DFT results

According to DFT (LDA), Ti₆CSe₂ (space group #12) ((001) biaxial strain, ε = -1.2%) has a density of states within about 0.2 eV of the Fermi level of 0.707 states/eV per atom.

According to DFT-PBEsol, HgScAu (space group #194) has a formation energy of -0.63 eV per atom.

At the SG4 level, Sc₂Nb₂Fe₂SiGe₃ (space group #8) shows a density of states within about 0.2 eV of the Fermi level of 0.710 states/eV per atom.

According to SCAN, MgScS₂ (space group #166) has a volume of 17.6 Å³ per atom.